With r2SCAN, we obtain for HfSiCN (R3m) (remark: doubtful: it includes the strain energy of another functional's geometry) a formation energy per atom of -0.53 eV atom⁻¹.

With r2SCAN, we obtain for InGa2P2As (P3m1) a formation energy per atom of -0.40 eV atom⁻¹.

Calculations on VMnAlC (P3m1) (P3m1 order with 33% unlike pairs) with r2SCAN (remark: doubtful: it includes the strain energy of another functional's geometry) yield a formation energy per atom of -0.38 eV atom⁻¹.

Experimentally, MgTiO3 (R-3) has a formation enthalpy of -1576.2 kJ/mol. With r2SCAN, we obtain for MgTiO3 (Pm-3m) (remark: doubtful: it includes the strain energy of another functional's geometry) a formation energy per atom of -2.77 eV atom⁻¹.

Calculations on DyMn6Ge4Si2 (P6/mmm) with PBE yield a formation energy per atom of -0.37 eV atom⁻¹.

With LAK, we obtain for KLaHf2O6 (I-42m) a formation energy per atom of -3.67 eV atom⁻¹.

Calculations on ScTaO4 (P-4m2) with RPBE (remark: doubtful: it includes the strain energy of another functional's geometry) yield a formation energy per atom of -2.85 eV atom⁻¹.

With r2SCAN, we obtain for ordered Hf0.25Zr0.25Ti0.5O2 (Amm2) (remark: doubtful: it includes the strain energy of another functional's geometry) a formation energy per atom of -3.47 eV atom⁻¹.

Calculations on TaHfCN (R3m) with MACE-MPA-0 (machine-learned potential) yield a formation energy per atom of -1.19 eV atom⁻¹.

Calculations on BaPbHf2O6 (Amm2) with rSCAN yield a formation energy per atom of -3.31 eV atom⁻¹.

Calculations on Ba2SnPbO6 (P4/mmm) with SCAN (remark: doubtful: it includes the strain energy of another functional's geometry) yield a formation energy per atom of -2.20 eV atom⁻¹.

Calculations on Zr6FeTe2 (P-62m) with rSCAN (remark: doubtful: it includes the strain energy of another functional's geometry) yield a formation energy per atom of -0.55 eV atom⁻¹.

With r2SCAN, we obtain for HfNb5N6 (C2/m) a formation energy per atom of -1.35 eV atom⁻¹.

With LDA, we obtain for In2GaP3 (P3m1) (remark: doubtful: it includes the strain energy of another functional's geometry) a formation energy per atom of -0.25 eV atom⁻¹.

With PET-OMAD-S (machine-learned potential), we obtain for WNb3 (R-3m) a formation energy per atom of -0.01 eV atom⁻¹.

With PET-OMAD-S (machine-learned potential), we obtain for Au2AgSn (P-6m2) a formation energy per atom of 0.00 eV atom⁻¹.

With PBE, we obtain for Ti5CN4 (I4/m) (remark: doubtful: it includes the strain energy of another functional's geometry) a formation energy per atom of -1.58 eV atom⁻¹.

With LDA, we obtain for a sheet of SnGeTe2 (remark: doubtful: it includes the strain energy of another functional's geometry) a formation energy per atom of -0.04 eV atom⁻¹.

With LDA, we obtain for FeCoSn2 (P21) (remark: doubtful: it includes the strain energy of another functional's geometry) a formation energy per atom of 0.13 eV atom⁻¹.

With optB88-vdW, we obtain for PtNiSi (I-4m2) (remark: doubtful: it includes the strain energy of another functional's geometry) a formation energy per atom of -0.50 eV atom⁻¹.

When TiO2 (I41/amd) is measured, the formation enthalpy is -938.7 kJ/mol, or -3.243 eV/atom (anatase, 298 K). Calculations on anatase TiO2 (I41/amd) with PBE+D3(BJ) yield a formation energy per atom of -3.06 eV atom⁻¹.

Calculations on BaNi2GeSn (I4mm) with r2SCAN (remark: doubtful: it includes the strain energy of another functional's geometry) yield a formation energy per atom of -0.42 eV atom⁻¹.

Calculations on CuAlCr2Se6 (R3) with PBE (remark: doubtful: it includes the strain energy of another functional's geometry) yield a formation energy per atom of -0.44 eV atom⁻¹.

With PBE+D3(BJ), we obtain for Al8Se5S3 (P3m1) a formation energy per atom of -0.75 eV atom⁻¹.

With PBE+D3(BJ), we obtain for ordered GaTe0.25Se0.5S0.25 (P3m1) a formation energy per atom of -0.50 eV atom⁻¹.

Calculations on a free-standing 2D crystal of Sb2Te2S with PET-MAD-S 1.6 (machine-learned potential) yield a formation energy per atom of -0.18 eV atom⁻¹.

With PBE, we obtain for C3Sn (P-4m2) a formation energy per atom of 1.45 eV atom⁻¹.

With LDA, we obtain for TaMoS2Se2 (P3m1) a formation energy per atom of -0.93 eV atom⁻¹.

With PBE, we obtain for MoCrSi2S2 (P2/m) (remark: not the ground state; doubtful: it includes the strain energy of another functional's geometry) a formation energy per atom of -0.06 eV atom⁻¹.

With vdW-DF2, we obtain for ordered Mg0.25Zn0.75O (Cm) a formation energy per atom of -2.13 eV atom⁻¹.

With PBEsol, we obtain for PdInSi (I4mm) a formation energy per atom of -0.17 eV atom⁻¹.

With r2SCAN, we obtain for PbCO4 (I41md) (remark: doubtful: it includes the strain energy of another functional's geometry) a formation energy per atom of -0.93 eV atom⁻¹.